Task: estimate the PBEsol result for the band of the C-C stretch of CH3 bonded to C (mixed with the rock of CH3 bonded to C; skeletal bend at C bonded to three C and N; the highest in wavenumber of 4 such; 2 modes per cell) at the reacting site before the step O-SiH2(NHtBu)* + H2O → O-SiH2(OH)* + tBuNH2 (earlier: SiH2(NHtBu)2 binds at O-H and loses NHtBu as tBuNH2) on amorphous InGaZnO4 with a surface OH density of 6.9 nm⁻² (in-plane cell area of 1.2 nm²) (remark: such values missed their lab check in r2SCAN+rVV10; one small patch, and a learned potential made the glass).
Answer: intensity-weighted ⟨ν̃_harm⟩ 1226 cm^-1

Q: What does ωB97M(2) with measured sublimation enthalpies and rev-vdW-DF2's formation energy of the solid give for the reaction NiCp2(g) + SiCl4(g) + 3 H2(g) → NiSi(s) + 2 CpH(g) + 4 HCl(g) (remark: the same calculation in ωB97M-V missed its lab check)?
A: The reaction enthalpy at 298 K is 2.11 eV.

Q: What does RPBE//r2SCAN+rVV10 give for the reaction O-H* + O-Mg(EtCp)* → (O)2Mg* + EtCpH (later ligand exchange; following O-H* + Mg(EtCp)2 → O-Mg(EtCp)* + EtCpH; the grafted Mg is bonded to one O and two OH of the surface) on hydroxylated MgO(111), with 13.1 bridging OH per nm² (0.91 nm² cell) (remark: not checked against measurements)?
A: The energy of the separated products relative to the initial state is 1.63 eV.

Q: What does r2SCAN on HSE06 geometries give for a substitutional gold impurity adjacent to a substitutional germanium impurity (Au_Si–Ge_Si) in Si (charge 0, spin 3/2, about C3v symmetry, nucleus: Si with 4 Si at 2.36 Å, 5.94 Å from the atom with the most spin, mean of 6 alike) (remark: the ground state is unsure; the isotropic part lacks core polarization)?
A: The ²⁹Si a_iso is -8.65 MHz and the axial spin-dipolar term b of the ²⁹Si A-tensor (A∥ = a_iso + 2b) is -1.56 MHz.

Task: estimate the ωB97X-D3(BJ) result for the protonolysis reaction GeH(NH2)3(g) + NH3(g) → Ge(NH2)4(g) + H2(g).
Answer: activation entropy ΔS‡ at 298 K and 1 bar for the singlet pathway from isolated reactants -163.9 J/(mol K) and zero-point energy of the singlet transition state relative to the separated reactants -3.4 kJ/mol

Task: estimate the HSE06 ΔSCF result for an O atom (bonded to 1 Al at 1.79 Å, 2 Zn at 1.93 to 1.97 Å and 1 Mg at 2.17 Å; bonded to the added Mg; 0.5 Å into the amorphous InGaZn4O7 from the interface) at Mg on Zn's site with added H (charge +1; 2.2 Å into the amorphous InGaZn4O7 from the interface) in a stack of amorphous InGaZn4O7 capped with amorphous Al2O3 (remark: atoms' shifts narrowly missed their lab check; one small model of the interface).
Answer: O 1s binding energy shift relative to the average inside the defect-free amorphous InGaZn4O7 0.78 eV

Q: What does r2SCAN give for an O atom (bonded to 2 In and 2 Zn; 3.35 Å from the defect) at an O vacancy (charge +2; the missing O was bonded to 1 In, 1 Ga and 1 Zn; nearest metals Ga at 2.2 Å, In at 2.5 Å, Zn at 2.6 Å, In at 3.1 Å and Ga at 3.5 Å) in amorphous In-Ga-Zn oxide (In:Ga:Zn = 3:2:1) (remark: not checked against measurements; a learned potential made the glass; without the cell's charged background, about 0.2 eV higher per unit of positive charge; with the core hole its sign may differ)?
A: The ΔE_B(O 1s, initial state) with respect to the pristine-film O average is -0.28 eV and the O 1s binding energy shift in the initial-state approximation, relative to the same atom without the defect is 0.04 eV.

Task: estimate the RPBE result for SiC [F-43m] (shear plane (001), shear direction [100], remaining stresses zero) (remark: past the peak, where the crystal may have given way).
Answer: shear component of the Cauchy stress at an imposed shear strain of 36.8% 26.9 GPa

Q: What does r2SCAN give for an O atom (bonded to 2 In and 2 Zn; 2.95 Å from the defect) at an O vacancy holding two H (charge +2; as one H on metal and a hydroxyl; the missing O was bonded to 4 In; nearest metals In at 1.9 Å, In at 2.4 Å, In at 2.5 Å, In at 2.9 Å and Zn at 3.5 Å) in amorphous ternary oxide containing indium and zinc in a mole ratio of 2 to 1 (remark: such values missed their lab check; a learned potential made the glass; the sign means little, as η is near 1)?
A: The C_Q(¹⁷O) is 1.40 MHz and the asymmetry parameter η of the electric field gradient tensor is 0.91.

Q: What does r2SCAN give for Au on Al's site in YAG (Y3Al5O12) [Ia-3d] (on the 24d site with 4 O neighbours at a mean 1.77 Å) (remark: the spin is unsure)?
A: The μ_Au in the PAW sphere at defect charge state q = +3 is 0.10 μ_B, the μ_Au in the PAW sphere at defect charge state q = +2 is 0.31 μ_B, the μ_Au in the PAW sphere at defect charge state q = +1 is 0.18 μ_B and the μ_Au in the PAW sphere at defect charge state q = -1 is 0.44 μ_B.

Q: What does HSE06 ΔSCF on r2SCAN+rVV10 geometries give for a Cl atom (in BCl2; bonded to B; one of 2 alike) of reacted BCl3 (split into BCl2 (on Ge) and Cl (on Si)) on Si0.5Ge0.5(100)-p(2×2) (clean, asymmetric-dimer model) (areal coverage of 0.82 per square nanometer) (remark: its lab check passed, but had no case like this; one random arrangement of the alloy; other products may be lower)?
A: The binding energy E_b of the chlorine 2p3/2 level with respect to the vacuum level of the surface without adsorbates (calibrated to one measured line) is 205.02 eV.

Q: What does r2SCAN give for the silicon–vacancy pair (Si_C–V_C) in C [Fd-3m] (total spin moment of 1 μB in the +1 charge state and 2 μB in the 0 charge state) (remark: one charge would lose its carrier to a band; this method missed its lab check)?
A: The donor level (+1/0) above E_v is -0.02 eV and the donor level (+1/0) below E_c is 4.38 eV.

Task: estimate the r2SCAN on HSE06 geometries result for a carbon atom occupying a nitrogen lattice site adjacent to a carbon atom occupying a nitrogen lattice site (C_N–C_N) in h-BN (at the measured lattice, charge -1, spin 1/2, about C2v symmetry, nucleus: N with 3 B at 1.41 to 1.45 Å, 2.58 Å from the atom with the most spin).
Answer: C_Q(¹⁴N) 0.37 MHz and spin-up minus spin-down electron count in the atom's Voronoi cell -0.004 electrons

Task: estimate the HISS result for Al on Si's site next to Si on N's site in beta-Si3N4 [P63/m] (on the N site with 3 Si neighbours at a mean 1.73 Å, net spin 1 μB at charge +3 and 0 μB at charge +2, in a metastable form at charge +3) (remark: it has rearranged away from the named sites; one charge is never the lowest (negative U); such values missed their lab check).
Answer: vertical emission energy for radiative capture of an electron by the defect in charge state +3 5.19 eV and E_opt (vertical), hole photoionization to the valence band from charge +3 1.44 eV

Task: estimate the r2SCAN+rVV10 result for a C atom (bonded to 3 H and C; one of 8 alike) of intact adsorbed Hf(OiPr)4 on pristine Mo(110) (areal coverage of 0.65 per square nanometer).
Answer: smallest bonded C–H distance 1.09 Å, largest bonded C–H distance 1.10 Å, d_C-C 1.51 Å and vertical distance above the highest heavy atom of the adsorbate-free surface 3.6 Å

Task: estimate the r2SCAN on r2SCAN+rVV10 geometries result for a Zn atom (in C2H5Zn; bonded to C, and to 2 O of the surface) of the adsorbed product of the step O-H* + ZnEt2 → O-ZnEt* + C2H6 on hydroxylated bixbyite Y2O3(111), with 3.1 bridging OH per nm² (coverage 0.52 per nm²) (remark: the product may have lower forms).
Answer: Zn Bader charge (ground state) 0.94 e, Bader charge on Zn in the core-hole state, including the charge of the hole 1.48 e and Bader electron gain ΔN of the adsorbate in response to core ionization (overestimates the transferred charge) 0.29

Task: estimate the PBEsol on r2SCAN geometries result for germanium diffusing by the vacancy mechanism in TiRu [Pm-3m] (substitutional on the Ru site, paired with V_Ru) (remark: not checked against measurements).
Answer: solute–vacancy binding energy (positive = attractive) 0.23 eV

Task: estimate the rev-vdW-DF2 on r2SCAN+rVV10 geometries result for the reaction In-O + CH3OH → In-OCH3 + H-O of one molecule with one In-O bond in In2O3 in non-crystalline form (avg. over 3 typical bond sites) (remark: the same calculation in r2SCAN+rVV10 missed its lab check on reaction energies; a learned potential made the glass; the search is unsure in glasses with a metal; many such bonds gave no path; at some sites the attacked bond doesn't fully break; at some sites it includes a lasting rearrangement of the glass).
Answer: Δ_rE relative to the infinitely separated molecule and glass, negative if exoergic 3.60 eV

Q: What does HSE06 on r2SCAN geometries give for an O atom (bonded to 4 In; 3.00 Å from the defect) at an O vacancy (charge 0; the missing O was bonded to 2 In and 1 Zn; nearest metals In at 1.2 Å, In at 2.1 Å, Zn at 2.2 Å, Zn at 3.1 Å and In at 3.4 Å) in amorphous ternary oxide containing indium and zinc in a mole ratio of 5 to 1 (remark: such values missed their lab check; a learned potential made the glass)?
A: The C_Q(¹⁷O) is 2.15 MHz.

Task: estimate the HSE06 result for a missing O atom near the interface of SiO2 on a relaxed Si0.25Ge0.75(001) substrate (within a-SiO2, 4.0 Å beyond interface 1, first shell of 2 Si) (remark: one site in one model; one charge is only metastable; not converged with the cell's size; this method missed its lab check).
Answer: ε(+2/+1) − E_VBM, Si0.25Ge0.75 -0.78 eV, trap level (+2/+1) below E_C of Si0.25Ge0.75 1.61 eV, (+2/+1) charge transition level above the a-SiO2 VBM 3.58 eV, (+2/+1) charge transition level below the CBM of amorphous SiO2 3.90 eV, ε(+2/0) − E_VBM, Si0.25Ge0.75 -1.79 eV and trap level (+2/0) below E_C of Si0.25Ge0.75 2.62 eV

Q: What does ωB97M-V/SMD//B3LYP-D4 give for the aqueous-solution reaction H3PO4 + Zr(OH)3(OZrF2(OH)) ⇌ ZrF2(OH)(OP(O)(OH)2) + Zr(OH)4, read left to right (1 M undissociated species in pure water, implicit solvent only) (remark: checked against only a few measurements)?
A: The Gibbs free energy of reaction at 25 °C is -12.7 kJ/mol and the electronic reaction energy is 4.5 kJ/mol.

Q: What does HSE06-D3(BJ)//r2SCAN+rVV10 give for the reaction O-H* + TiCl4 → O-TiCl3* + HCl (first ligand exchange) on monoclinic HfO2(-111) bearing 2.3 terminal OH, 2.3 bridging OH and 2.3 H2O per nm² (hydroxylated) (in-plane supercell area of 1.31 nm²) (remark: other bonds change too)?
A: The calculated gap between the highest occupied and lowest unoccupied levels of the reacted thin slab (surface states included, any gaseous product removed) is 4.48 eV, the vacuum-referenced highest occupied level of the reacted slab once any volatile product has desorbed is -8.06 eV and the slab LUMO energy relative to vacuum after the reaction step (any gaseous product removed) is -3.58 eV.

Task: estimate the HSE06 result for a carbon atom occupying an oxygen lattice site adjacent to a gallium atom occupying an aluminum lattice site (C_O–Ga_Al) in α-Al2O3 [R-3c] (charge -1, spin 1/2, about C1 symmetry, nucleus: O with 4 Al at 1.86 to 1.96 Å, 2.7 Å from the atom with the most spin, mean of 2 alike).
Answer: p contribution to the site's PAW-sphere spin magnetisation 0.028 electrons

Task: estimate the HSE06 on r2SCAN geometries result for an O atom (bonded to 3 Ga; to 2 Ga without the defect; 2.61 Å from the defect) at interstitial H (charge -1; as H on metal; nearest metals Ga at 1.5 Å, Zn at 2.1 Å, Ga at 2.7 Å, Zn at 2.9 Å and Ga at 3.1 Å) in amorphous ternary oxide containing gallium and zinc in a mole ratio of 1 to 1 (remark: such values missed their lab check; a learned potential made the glass; usually not the lowest form at this charge; the sign means little, as η is near 1).
Answer: C_Q(¹⁷O) 3.42 MHz

Task: estimate the r2SCAN on HSE06 geometries result for La on Hf's site next to Ti on Hf's site in HfZrO4 [Pc] (polar orthorhombic phase, Hf and Zr in alternate (001) planes, charge 0, spin 1/2, about C1 symmetry, nucleus: O with 1 Ti at 1.86 Å, 1 Zr at 2.24 Å and 1 La at 2.60 Å, 2.23 Å from the atom with the most spin) (remark: a lower, rearranged state exists; in a test radical the isotropic part was over 25% off the all-electron value).
Answer: a_iso(¹⁷O) -62.4 MHz and anisotropic part b of the ¹⁷O hyperfine interaction (A∥ = a_iso + 2b) -55.7 MHz

Q: What does PBEsol give for randomly placed W atoms on Ta sites in Ta [Im-3m] (25.0 per 100 lattice sites)?
A: The ρ_calc is 17.8 g/cc and the (V − V_perfect)/V_perfect at equal number of lattice sites (uncertainty ≥ 0.5 pp) is -3.3 %.

Q: What does r2SCAN give for an O atom (bonded to 1 In and 2 Ga; 3.05 Å from the defect) at interstitial H (charge -1; as H on metal; nearest metals Ga at 1.5 Å, Ga at 3.0 Å, Ga at 3.0 Å, Ga at 3.2 Å and Ga at 3.3 Å) in amorphous ternary oxide containing indium and gallium in a mole ratio of 1 to 5 (remark: such values missed their lab check; a learned potential made the glass; usually not the lowest form at this charge)?
A: The C_Q(¹⁷O) is 5.80 MHz and the asymmetry parameter η of the electric field gradient tensor is 0.45.

Task: estimate the r2SCAN result for Ru substituting for Si at the (211) twin boundary in C11b WSi2 (most stable site, one solute atom per 0.85 nm²).
Answer: r_min(Ru–Si) measured from the solute 2.28 Å, r_min(Ru–W) measured from the solute 2.62 Å, Bader charge of the Ru solute -1.56 e, m_Hirshfeld of the Ru solute 0.00 μ_B and V_Voronoi of the Ru solute 13.6 Å³

Task: estimate the r2SCAN result for interstitial Cu at the Ga core of the Lomer edge dislocation in GaP [F-43m] (Burgers vector 1/2⟨110⟩, line along ⟨110⟩, glide plane (001), core structure: 5/7 ring, one defect per 15.4 Å of line) (remark: not checked against measurements; the crystal between the cell's cores is strongly sheared).
Answer: (+1/0) transition level above the bulk valence band maximum for the defect in bulk material 1.69 eV and (0/-1) transition level above the bulk valence band maximum for the defect in bulk material 1.70 eV

Task: estimate the ωB97X-D3(BJ) result for the gas-phase protolysis Pt(MeCp)(CH3)3 + CH3C(O)OH → Pt(CH3C(O)O)(CH3)3 + MeCpH (MeCpH: 1-methylcyclopentadiene).
Answer: Δ_rS(298 K, 1 bar) 12.2 J/(mol K) and ΔZPE_rxn -2.9 kJ/mol

Q: What does r2SCAN give for a beryllium atom occupying a gallium lattice site adjacent to a vacancy on the gallium sublattice (Be_Ga–V_Ga) in GaAs (total spin moment of 2 μB in the -2 charge state and 1 μB in the -3 charge state) (remark: the pair isn't bound at some charges; such barriers missed their lab check, and real ones can be far lower)?
A: The classical electron-capture energy barrier from the crossing of the configuration-coordinate curves, initial charge -2 is 0.18 eV, the Marcus activation energy for electron capture by the defect in charge state -2 is 0.31 eV and the non-radiative hole-capture barrier by Marcus theory, starting from charge state -3 is 0.51 eV.

Task: estimate the binary-encounter-Bethe (BEB) theory on Hartree-Fock orbitals with an ωB97M-V threshold result for gaseous BMe2(CH2SiMe3) (name: dimethyl(trimethylsilylmethyl)borane) (remark: not checked against measurements).
Answer: total ionisation cross section σ_ion for 10 eV electrons 0.0159 Å², total ionisation cross section σ_ion for 12 eV electrons 0.404 Å², total ionisation cross section σ_ion for 15 eV electrons 2.12 Å², total ionisation cross section σ_ion for 20 eV electrons 7.43 Å², total ionisation cross section σ_ion for 30 eV electrons 15.0 Å² and total ionisation cross section σ_ion for 50 eV electrons 21.1 Å²